Simulation summary

We ran PBEsol on HSE06 geometries on the complex formed by zinc replacing gallium and beryllium replacing gallium in hexagonal GaN (-1 charge state, S = 1/2, symmetry close to C1) and found that its total beryllium spin population is 0.00 electrons, its total gallium spin population is 0.01 electrons, its total nitrogen spin population is 0.95 electrons and its total zinc spin population is 0.04 electrons. When an N atom (in C4H12NO3Si; bonded to 2 C and Si; accepting an H bond from O) of the adsorbed product of the step O-SiH2(NEt2)* + O3 → O-SiH(NEt2)(OOOH)* (earlier: SiH2(NEt2)2 binds at O-H and loses NEt2 as HNEt2) on α-cristobalite SiO2(101) with 4.9 Q³ silanols/nm² (0.61 nm⁻² coverage) is calculated with r2SCAN on r2SCAN+rVV10 geometries (remark: the product may have lower forms), the ground-state partial charge on N from Bader analysis is -1.54 e, the final-state partial charge on N from Bader analysis, including the charge of the core hole is -1.33 e and the change in adsorbate Bader electron population from the ground state to the core-hole state (overestimates electron transfer) is 0.13. When an intermediate in the gas-phase ligand-exchange reaction RhCl3 + Ga(CH3)3 → Rh(CH3)Cl2 + Ga(CH3)2Cl (spin singlet, original and newly formed bonds coexisting) is calculated with r2SCAN-D4//ωB97X-D3(BJ) (remark: not checked against measurements; a ground state's spin is unsure), the H − H(separated reactants) at 298 K is -140.4 kJ/mol. When Nb on Zr's site in monoclinic ZrO2 in P21/c (net spin 0 μB at charge +1 and 1 μB at charge 0) is calculated with r2SCAN meta-GGA (remark: such barriers missed their lab check, and real ones can be far lower), the Marcus activation energy for electron capture by the defect in charge state +1 is 0.01 eV. When the complex formed by a sodium interstitial and a zinc substitutional in diamond cubic Si in No. 227 (spin state with total moment 1 μB for defect charge 0 and 0 μB for defect charge -1) is calculated with HSE06 hybrid DFT (remark: from an extrapolated curve; such values missed their lab check), the E_rel (q = 0, from the q = -1 geometry) is 0.13 eV and the dimensionless Huang–Rhys coupling constant S for the defect relaxing in charge state 0 from its charge -1 geometry is 7.4. We ran ωB97M-V//ωB97X-D3(BJ) on the gas-phase dissociation Co(SiH3)(CO)3⁻ (rearranged) → Co(SiH3)(CO)2⁻ + CO (remark: not checked against measurements; unsure, as CCSD(T) disagrees; the double hybrid and the other functionals disagree) and found that its 0 K dissociation energy is 1.46 eV. We ran HISS on interstitial hydrogen close to the interface of o-HfO2(100) with amorphous SiO2 (6.1 Å inside o-HfO2 from interface #2, 1 O neighbours at charge +1, 2 Hf neighbours at charge -1) (remark: one site in one model; a metastable level in HSE06; the H stays a proton, with its electrons on the stack's own atoms; the same calculation in HSE06 missed its lab check) and found that its E(0/-1) − Ev, orthorhombic HfO2 is 2.92 eV. When the gas-phase oxidative addition MoCp2 + GeH4 → MoH(GeH3)Cp2 is calculated with PW6B95-D3(BJ)//ωB97X-D3(BJ) (remark: the same calculation in ωB97M-V missed its lab check on transition metals' reaction enthalpies), the ΔH of reaction at 298 K is -153.4 kJ/mol. We ran PBEsol on r2SCAN+rVV10 geometries on a short-circuited Mo(110)/wurtzite Al0.67Sc0.33N(0001)/Mo(110) capacitor (8 cation planes thick, ordered alloy with zigzag chains of the rarer cation, at -2% biaxial strain, bcc Mo strained to fit the film, abrupt single-domain model) (remark: the same calculation in HSE06 missed its lab check; the electrode is strained by up to 6.3%) and found that its electron injection barrier at the electrode from which the polarization points away is 0.88 eV, its electron SBH at the interface on the head side of the polarization vector is 1.48 eV, its p-type SBH (polarization away from the interface) is 2.21 eV and its p-type Schottky barrier with polarisation pointing towards the interface is 1.61 eV. We ran HSE06 on r2SCAN geometries on a Zn atom (bonded to 4 O; 3.36 Å from the defect) at interstitial H (charge +1; as a hydroxyl; nearest metals Ga at 2.3 Å, Ga at 2.6 Å, In at 2.8 Å, Zn at 2.9 Å and In at 3.0 Å) in InGaZnO4 (amorphous, quench rate = 3 K/ps) (remark: such values missed their lab check; a learned potential made the glass; includes a lasting rearrangement of the glass) and found that its ⁶⁷Zn NMR quadrupolar coupling parameter C_Q is 36.1 MHz. We ran HSE06 hybrid DFT on the complex formed by lithium replacing zinc and lithium replacing zinc in wurtzite ZnO (minimum-energy configuration at every charge state) (remark: not checked against measurements) and found that its minimum principal component of the elastic dipole tensor, charge state -1, Fermi level at the valence band maximum (positive for expansion) is -3.1 eV, its intermediate principal value of the elastic dipole tensor (positive = expansive) for charge state -1, Fermi level at the VBM is -2.9 eV and its maximum principal elastic dipole, charge -1, EF − E_VBM = 0 (positive for expansion) is -2.2 eV. We ran DFT (PBEsol) on a 4-atom Co nanocluster on a bare rutile TiO2(110) support (putative global minimum, unreacted with the surface) (remark: the same calculation in r2SCAN+rVV10 missed its lab check; an atom lies within the surface; includes the cost of raising sunken adatoms to the surface; depends on the slab's thickness) and found that its −E_form per atom of the adsorbed cluster, relative to isolated adatoms (positive = stable) is -0.19 eV. We ran r2SCAN-D4//ωB97X-D3(BJ) on the gas-phase dissociative ionization e⁻ + LaCp2Br → LaCpBr + Cp⁺ + 2 e⁻ (remark: not checked against measurements) and found that its thermodynamic threshold energy at 0 K is 12.34 eV. When the complex formed by an yttrium vacancy defect and fluorine replacing oxygen in cubic Y2O3 in No. 206 (charge -1, spin 1/2, on the Y site with 6 O at a mean 2.28 Å, about C1 symmetry, nucleus: Y with 6 O at 2.23 to 2.32 Å, 2.3 Å from the atom with the most spin) is calculated with HSE06 hybrid DFT (remark: this charge is never the stable one; the isotropic part lacks core polarization), the ⁸⁹Y isotropic hyperfine coupling constant is 6.54 MHz and the anisotropic ⁸⁹Y hyperfine parameter b (A∥ = a + 2b) is -0.45 MHz. When a BaTiO3/BaSnO3 superlattice (perovskite structure, (001) orientation) (3 and 1 cation planes in turn, stress-free, space group Amm2, pseudocubic axes a ≤ b) is calculated with PBEsol on r2SCAN+rVV10 geometries (remark: this method missed its lab check), the ion-clamped dielectric constant in the a direction is 5.36, the optical dielectric constant along the b axis is 5.36 and the c-axis electronic dielectric constant is 5.67. We ran LAK on r2SCAN geometries on AlSb (F-43m) with Zn on 1.56% of the Al sites (2.7×10²⁰ cm⁻³) (periodic array of neutral dopants, at the undoped r2SCAN+rVV10 lattice, no spin-orbit coupling) (remark: not checked against measurements) and found that its number of delocalised holes introduced per dopant is 1. We ran HSE06 on r2SCAN+rVV10 geometries on tetragonal P42/nmc Hf0.5Zr0.5O2 with Al and P substituting 3.12% and 3.12% of the cations, respectively (stress-free, Hf15Zr15AlPO64 SQS supercell, one configuration) (remark: not checked against measurements; the tetragonal cell is distorted, and is tetragonal only on average) and found that its E_HOMO − E_HOMO(polar Pca2_1 phase), anion-aligned is -0.13 eV and its conduction band minimum relative to that of the polar Pca21 phase (aligned at the anions) is 0.16 eV. When a surface O atom (bonded to 4 Hf; 2.8 Å below the adsorbate-free surface's top heavy atom) beside intact adsorbed CHF3 on pristine monoclinic HfO2(001) (0.95 nm⁻² coverage) is calculated with r2SCAN ΔSCF on r2SCAN+rVV10 geometries (remark: its lab check passed, but had no case like this; the surface is metastable, as it has a lower form; a bond of the surface opens), the O 1s BE (vs. E_vac of the adsorbate-free surface, one-point calibration to experiment) is 536.06 eV, the O 1s binding energy shift relative to the substrate peak is 0.02 eV, the initial-state O 1s chemical shift referenced to the substrate signal is -0.02 eV and the final-state contribution to the O 1s core-level shift relative to the substrate peak is 0.04 eV. We ran PBEsol ΔSCF on r2SCAN+rVV10 geometries on a C atom (bonded to 2 F, and to O of the surface) of intact adsorbed CF2 on OH-terminated MgO(111) with a bridging OH density of 13.1 nm⁻² (1.09 nm⁻² coverage) (remark: not checked against measurements; at best metastable, as a reacted form is lower) and found that its C 1s binding energy shift relative to C bonded to 2 F in gas-phase CF2 is -6.57 eV. When antipolar o-HfO2 (Pbca) with uncompensated V_O on 1.56% of O sites (lattice-matched to the (001) plane of the polar phase at 0% biaxial strain, in its own lowest-energy orientation, Hf32O63 supercell) is calculated with r2SCAN meta-GGA (remark: not checked against measurements), the computed bandgap (counting any defect levels) is 2.1 eV. When an m-Hf0.5Zr0.5O2 (-111) slab in vacuum (P21/c, 6 cation layers) (Hf and Zr in alternate planes, bare, 1 Zn on Hf sites and 1 O vacancy per 44 Å² cell, dopants in the outermost cation layer) is calculated with LDA on r2SCAN+rVV10 geometries (remark: the same calculation in r2SCAN+rVV10 missed its lab check), the dopant segregation energy referenced to the mid-film site, negative when segregation is favored is -1.929 eV per Zn. We ran rev-vdW-DF2 on 6-layer WSe2 in the AbA CaC AbA BcB AbA BcB stacking sequence (stacking order: bottom → top, anions: uppercase) (remark: not checked against measurements) and found that its E_VBM − E_vac (top side) is -5.113 eV and its conduction band minimum relative to the top vacuum level is -4.088 eV. When the complex formed by an aluminum vacancy defect and yttrium replacing aluminum in wurtzite AlN (charge 0, spin 3/2, about Cs symmetry, nucleus: Al with 4 N at 1.82 to 1.89 Å, 3.19 Å from the atom with the most spin, mean of 2 alike) is calculated with DD-PBE0 on HSE06 geometries, the ²⁷Al quadrupolar coupling constant is 4.30 MHz and the spin-up minus spin-down electron count in the atom's Voronoi cell is 0.001 electrons. We ran r2SCAN meta-GGA on a Zn atom (bonded to 4 O; 3.83 Å from the defect) at an O vacancy (charge +2; the missing O was bonded to 3 In and 1 Zn; nearest metals In at 2.2 Å, Zn at 2.2 Å, In at 2.5 Å, In at 2.5 Å and Zn at 3.2 Å) in amorphous indium zinc oxide with an atomic In:Zn ratio of 1:2 (remark: such values missed their lab check; a learned potential made the glass; includes a lasting rearrangement of the glass) and found that its ⁶⁷Zn NMR quadrupolar coupling parameter C_Q is 20.8 MHz and its electric-field-gradient (EFG) asymmetry η is 0.75.